HoIr2 (Fd-3m), on the r2SCAN structure
functional: RPA
formation energy per atom: -0.83 eV per atom

ferroelectric LiNbO$_{3}$
functional: rev-vdW-DF2
formation energy per atom: -2.73 eV per atom
expt.: formation enthalpy = -1338 kJ/mol